Computed values

[r2SCAN meta-GGA] B4MoTh (space group Cmmm, no. 65): magnetic moment = 0.06 μB/atom
[r2SCAN meta-GGA] CuO14P4Sc2 (space group P21/c, no. 14): magnetic moment = 0.05 μB/atom
[r2SCAN meta-GGA] Ti3CoIr2 (space group P4/mmm): magnetic moment = 0.13 μB/atom
[r2SCAN meta-GGA] AgY3 (space group Pnma, no. 62): magnetic moment = 0.00 μB/atom
[r2SCAN meta-GGA] Fe14IrV (space group Cmmm, no. 65): magnetic moment = 2.19 μB/atom
[r2SCAN meta-GGA] CoNbZr (space group Imma, no. 74): magnetic moment = 0.00 μB/atom
[r2SCAN+U] CCeNa2O7P (space group P21/m, no. 11): magnetic moment = 0.08 μB/atom
[r2SCAN meta-GGA] Cr4Ga3Mn2N3 (space group C2/c, no. 15): magnetic moment = 0.00 μB/atom
[r2SCAN meta-GGA] Ni5Pd (space group Pmmn, no. 59): magnetic moment = 0.70 μB/atom
[r2SCAN meta-GGA] F4HgPd (space group P21/c, no. 14): magnetic moment = 0.00 μB/atom
[r2SCAN meta-GGA] CoLaN4Nb2 (space group Cmcm, no. 63): magnetic moment = 0.00 μB/atom
[r2SCAN meta-GGA] Fe4Pd4Pt (space group I4/mmm, no. 139): magnetic moment = 1.62 μB/atom
[r2SCAN meta-GGA] Bi3O2(PO4)2 (space group P-1): magnetic moment = 0.00 μB/atom
[r2SCAN+U] O6PuRb2U (space group Fm-3m, no. 225): magnetic moment = 0.40 μB/atom
[r2SCAN meta-GGA] CoCrTaTi (space group F-43m, no. 216): magnetic moment = 0.00 μB/atom
[r2SCAN meta-GGA] Sr2Pd7 (space group R-3m): magnetic moment = 0.05 μB/atom